indium oxide (R-3); r2SCAN+rVV10; elastic constant C33: 176.7 GPa; elastic constant C44: 52.38 GPa; Poisson's ratio (Hill average): 0.302; longitudinal speed of sound in a polycrystal: 5.781 km/s; transverse speed of sound in a polycrystal: 3.076 km/s; elastic Debye temperature: 431.7 K
Mg3Cd3SeTe5 (P3m1), +1.2% biaxial strain in the (10-10) plane; r2SCAN; lattice constant c: 22.53 Å; density: 4.623 g/cm³; mean distance to the nearest neighbour: 2.764 Å; shortest distance from Cd to its first shell of neighbours: 2.733 Å; longest distance from Cd to its first shell of neighbours: 2.860 Å; strain normal to the (10-10) plane: -1.206 %
Hf2Hg (I4/mmm); PBEsol; volume: 20.9 Å³ per atom
antiperovskite La3InN (Pm-3m), (001) in-plane biaxial strain of -3%; r2SCAN; density of states within about 0.2 eV of the Fermi level: 0.443 states/eV per atom; energy relative to the unstrained cell: 25.09 meV/atom; mean in-plane stress, positive in tension: -5.167 GPa
Zr2GeSiO8 (I-4), uniaxial strain ∥ [100]: -1.6%; HSE06@PBE; theoretical band gap: 6.01 eV
CaMn3Ir4O12 (Im-3); PBE+U; formation energy: -1.60 eV per atom
CSi2O6 (C2); SevenNet-l3i5 (machine-learned potential) (remark: without LO-TO splitting); highest zone-center phonon: 1149 cm⁻¹
VCo2Si6 (P-3m1); MACE-MPA-0 (machine-learned potential); volume: 13.7 Å³ per atom
B2 MgAg (Pm-3m); PBEsol; density of states within about 0.2 eV of the Fermi level: 0.286 states/eV per atom; mean Fermi velocity: 12.87 10⁵ m/s; melting point: 1110 K; vs lab value: melting point 820 °C
La2PbHfO6 (R-3); PBEsol (remark: doubtful); electron effective mass: 1.72 electron masses
Nb3Ta3PtAl (R3); SevenNet-l3i5 (machine-learned potential); elastic constant C44: 56.85 GPa; Poisson's ratio (Hill average): 0.387; longitudinal speed of sound in a polycrystal: 4.556 km/s; transverse speed of sound in a polycrystal: 1.954 km/s; elastic Debye temperature: 252.6 K
InB5N3As3 (Cm); PET-OMAD-S (machine-learned potential); formation energy: -0.19 eV per atom
Cd8SSeTe6 (Pmm2); PBE; formation energy: -0.49 eV per atom
CeYCo6B4 (P6/mmm); r2SCAN; formation energy: -0.40 eV per atom
Cs2AgTiF6 (Fm-3m), keeping the Rb2AgTiF6 lattice; r2SCAN+rVV10; largest spin moment on one atom: 0.906 μB
SnMgSe2 (P4mm); rev-vdW-DF2; volume: 27.3 Å³ per atom
IrNi2Cu (Pmmm); PBEsol; magnetic moment: 0.00 μB per atom
Sr2ScTaO6 (C2/c), (001) in-plane biaxial strain of +1.5%; r2SCAN+D3(BJ); theoretical smallest direct gap: 3.958 eV
ZnMn2S4 (Fd-3m); PBEsol; volume: 16.0 Å³ per atom
hafnium silicate (P2); PBEsol; electron effective mass: 0.59 electron masses
VW2NbC4 (Pmm2), at p = 5 GPa; r2SCAN; lattice constant a: 2.915 Å; lattice constant b: 5.593 Å; lattice constant c: 5.061 Å; density: 11.26 g/cm³; mean distance to the nearest neighbour: 2.160 Å; mean distance from the V site to its 6 nearest neighbours: 2.164 Å
SrPt2As2 (P4/nmm), (100) in-plane biaxial strain of -1.6%; WC; density of states within about 0.2 eV of the Fermi level: 0.536 states/eV per atom
MnFeGa2F10 (C2/m), (001) in-plane biaxial strain of -3%; MACE-MPA-0 (machine-learned potential); energy relative to the unstrained cell: 10.33 meV/atom; mean in-plane stress, positive in tension: -4.200 GPa
iron(II) oxide (Fm-3m), (001) in-plane biaxial strain of -2%; LDA; magnetic moment: 1.84 μB per atom